{"compound": "Mg14ZnCoO16", "space_group": "Pmmm", "method": "r²SCAN+U", "⟨q_Bader⟩(Mg) [e]": 1.74, "⟨q_Bader⟩(Zn) [e]": 1.30, "⟨q_Bader⟩(Co) [e]": 1.32, "⟨q_Bader⟩(O) [e]": -1.69}
{"compound": "CuRhGeS4", "space_group": "Imma", "method": "r2SCAN", "⟨q_Bader⟩(Cu) [e]": 0.59, "⟨q_Bader⟩(Rh) [e]": 0.64, "⟨q_Bader⟩(Ge) [e]": 1.38, "⟨q_Bader⟩(S) [e]": -0.65}
{"compound": "LiMn2O4", "space_group": "C2/m", "method": "r²SCAN+U", "⟨q_Bader⟩(Li) [e]": 0.90, "⟨q_Bader⟩(Mn) [e]": 1.91, "⟨q_Bader⟩(O) [e]": -1.18}
{"compound": "cubic KSbO3", "method": "r2SCAN", "⟨q_Bader⟩(K) [e]": 0.86, "⟨q_Bader⟩(Sb) [e]": 3.06, "⟨q_Bader⟩(O) [e]": -1.31}
{"compound": "Li4FeNbTe2O12", "space_group": "P1", "method": "r²SCAN+U", "⟨q_Bader⟩(Li) [e]": 0.90, "⟨q_Bader⟩(Fe) [e]": 1.99, "⟨q_Bader⟩(Nb) [e]": 2.93, "⟨q_Bader⟩(Te) [e]": 3.49, "⟨q_Bader⟩(O) [e]": -1.29}
{"compound": "CaPtCuGa2", "space_group": "I-4m2", "method": "r2SCAN", "⟨q_Bader⟩(Ca) [e]": 1.43, "⟨q_Bader⟩(Pt) [e]": -1.25, "⟨q_Bader⟩(Cu) [e]": -0.18, "⟨q_Bader⟩(Ga) [e]": 0.00}
{"compound": "SrScOsO6", "space_group": "P312", "method": "r2SCAN", "⟨q_Bader⟩(Sr) [e]": 1.71, "⟨q_Bader⟩(Sc) [e]": 2.09, "⟨q_Bader⟩(Os) [e]": 2.78, "⟨q_Bader⟩(O) [e]": -1.10}
{"compound": "YAgSi", "space_group": "P21/m", "method": "r2SCAN", "⟨q_Bader⟩(Y) [e]": 1.67, "⟨q_Bader⟩(Ag) [e]": -0.53, "⟨q_Bader⟩(Si) [e]": -1.14}
{"compound": "Na2Zn(SeO4)2·2H2O", "space_group": "P-1", "method": "r2SCAN", "⟨q_Bader⟩(Na) [e]": 0.90, "⟨q_Bader⟩(Zn) [e]": 1.45, "⟨q_Bader⟩(H) [e]": 0.65, "⟨q_Bader⟩(Se) [e]": 2.96, "⟨q_Bader⟩(O) [e]": -1.18}
{"compound": "SmRu2Si2", "space_group": "I4/mmm", "method": "r2SCAN", "⟨q_Bader⟩(Sm) [e]": 1.66, "⟨q_Bader⟩(Ru) [e]": -1.07, "⟨q_Bader⟩(Si) [e]": 0.24}
{"compound": "BaIr2Al9", "space_group": "P6/mmm", "method": "r2SCAN", "⟨q_Bader⟩(Ba) [e]": 1.22, "⟨q_Bader⟩(Ir) [e]": -5.78, "⟨q_Bader⟩(Al) [e]": 1.15}
{"compound": "Bi(SO4)F", "space_group": "Pnma", "method": "r2SCAN", "⟨q_Bader⟩(Bi) [e]": 2.28, "⟨q_Bader⟩(S) [e]": 4.10, "⟨q_Bader⟩(O) [e]": -1.41, "⟨q_Bader⟩(F) [e]": -0.76}
{"compound": "Li2La2Si3", "space_group": "Cmcm", "method": "r2SCAN", "⟨q_Bader⟩(Li) [e]": 0.84, "⟨q_Bader⟩(La) [e]": 1.40, "⟨q_Bader⟩(Si) [e]": -1.49}
{"compound": "CaScPd2Ga2", "space_group": "P-3m1", "method": "r2SCAN", "⟨q_Bader⟩(Ca) [e]": 1.43, "⟨q_Bader⟩(Sc) [e]": 1.60, "⟨q_Bader⟩(Pd) [e]": -1.27, "⟨q_Bader⟩(Ga) [e]": -0.24}
{"compound": "C22H10Br2F4", "space_group": "P-1", "method": "r²SCAN+rVV10", "⟨q_Bader⟩(C) [e]": 0.10, "⟨q_Bader⟩(H) [e]": 0.06, "⟨q_Bader⟩(Br) [e]": 0.03, "⟨q_Bader⟩(F) [e]": -0.68}
{"compound": "La2IrPt3Si4", "space_group": "P-4m2", "method": "r2SCAN", "⟨q_Bader⟩(La) [e]": 1.62, "⟨q_Bader⟩(Ir) [e]": -1.23, "⟨q_Bader⟩(Pt) [e]": -1.70, "⟨q_Bader⟩(Si) [e]": 0.78}
{"compound": "Cs3Ca2MgCl9", "space_group": "P-3m1", "method": "r²SCAN+rVV10", "⟨q_Bader⟩(Cs) [e]": 0.88, "⟨q_Bader⟩(Ca) [e]": 1.59, "⟨q_Bader⟩(Mg) [e]": 1.75, "⟨q_Bader⟩(Cl) [e]": -0.84}
{"compound": "Nb3P", "space_group": "P42/n", "method": "r2SCAN", "⟨q_Bader⟩(Nb) [e]": 0.57, "⟨q_Bader⟩(P) [e]": -1.71}
{"compound": "LuCu4Al", "space_group": "Cmmm", "method": "r2SCAN", "⟨q_Bader⟩(Lu) [e]": 1.67, "⟨q_Bader⟩(Cu) [e]": -0.76, "⟨q_Bader⟩(Al) [e]": 1.36}
{"compound": "C13H9ClCu2N4", "space_group": "P-1", "method": "r²SCAN+rVV10", "⟨q_Bader⟩(Cu) [e]": 0.67, "⟨q_Bader⟩(C) [e]": 0.22, "⟨q_Bader⟩(N) [e]": -1.05, "⟨q_Bader⟩(H) [e]": 0.08, "⟨q_Bader⟩(Cl) [e]": -0.71}
{"compound": "CaInGa", "space_group": "P63mc", "method": "r2SCAN", "⟨q_Bader⟩(Ca) [e]": 1.33, "⟨q_Bader⟩(In) [e]": -0.56, "⟨q_Bader⟩(Ga) [e]": -0.78}
{"compound": "Tl2LaInCl6", "space_group": "P21/c", "method": "r²SCAN+rVV10", "⟨q_Bader⟩(Tl) [e]": 0.75, "⟨q_Bader⟩(La) [e]": 2.10, "⟨q_Bader⟩(In) [e]": 0.82, "⟨q_Bader⟩(Cl) [e]": -0.74}
{"compound": "LaY2PdPt2Sn3", "space_group": "Amm2", "method": "r2SCAN", "⟨q_Bader⟩(La) [e]": 1.50, "⟨q_Bader⟩(Y) [e]": 1.75, "⟨q_Bader⟩(Pd) [e]": -1.07, "⟨q_Bader⟩(Pt) [e]": -1.76, "⟨q_Bader⟩(Sn) [e]": -0.14}
{"compound": "Pb6PoS5", "space_group": "C2/m", "method": "r²SCAN+rVV10", "⟨q_Bader⟩(Pb) [e]": 0.98, "⟨q_Bader⟩(Po) [e]": -0.64, "⟨q_Bader⟩(S) [e]": -1.05}